- ferroelectric orthorhombic hafnia, F_O–Mg_Hf complex: hybrid DFT (HSE06) (remark: the host may rearrange around F_O–Mg_Hf(+1)) metastable transition level above valence band (+1/0) 1.21 eV, metastable transition level below conduction band (+1/0) 4.87 eV